Calculated properties

1. RbSrBi (P4/nmm, no. 129): PBEsol (remark: doubtful) average high-frequency dielectric constant 7.135, isotropically averaged refractive index n(λ → ∞) 2.671
2. Cs2Sn2O3 (R-3m, no. 166): PBEsol (remark: doubtful) average high-frequency dielectric constant 5.292, isotropically averaged refractive index n(λ → ∞) 2.300
3. Rb2Au2SeS (Amm2, no. 38): r2SCAN+D3(BJ) average high-frequency dielectric constant 4.425, isotropically averaged refractive index n(λ → ∞) 2.103
4. Ba2SeS5 (C2, no. 5): PBEsol (remark: doubtful) average high-frequency dielectric constant 5.862, isotropically averaged refractive index n(λ → ∞) 2.421
5. In2GaAlP4 (Cm, no. 8), -3.6% isotropic strain within the (100) plane: PBEsol (remark: doubtful) average high-frequency dielectric constant 10.14, isotropically averaged refractive index n(λ → ∞) 3.184
6. ZnScGaS3Te (P1): PBEsol average high-frequency dielectric constant 7.253, isotropically averaged refractive index n(λ → ∞) 2.693
7. Zn3S2Te (I-4m2, no. 119): PBEsol (remark: doubtful) average high-frequency dielectric constant 7.281, isotropically averaged refractive index n(λ → ∞) 2.698
8. BaSrMgB2S6 (Cm, no. 8), +1% isotropic strain within the (100) plane: r2SCAN+D3(BJ)-ATM average high-frequency dielectric constant 4.646, isotropically averaged refractive index n(λ → ∞) 2.156
9. K3F2Cl (Immm): PBEsol average high-frequency dielectric constant 2.142, isotropically averaged refractive index n(λ → ∞) 1.464
10. Be2CdHgTe4 (I-4, no. 82): PBEsol (remark: doubtful) average high-frequency dielectric constant 9.519, lattice thermal conductivity (κxx + κyy + κzz)/3 at room temperature 3.581 W m-1 K-1, basal-plane (⊥ c) lattice thermal conductivity at room temperature 3.815 W m-1 K-1, κph ∥ c at room temperature 3.112 W m-1 K-1, orientation-averaged phonon thermal conductivity at room temperature for isotopically pure material 3.636 W m-1 K-1, isotropically averaged refractive index n(λ → ∞) 3.085
11. Na2LiWO3F3 (R3): r2SCAN+D3(BJ) average high-frequency dielectric constant 2.498, isotropically averaged refractive index n(λ → ∞) 1.580, birefringence (ne − no) -0.106
12. Sc4Se3STe2 (C2, no. 5): PBEsol (remark: doubtful) average high-frequency dielectric constant 12.02, isotropically averaged refractive index n(λ → ∞) 3.467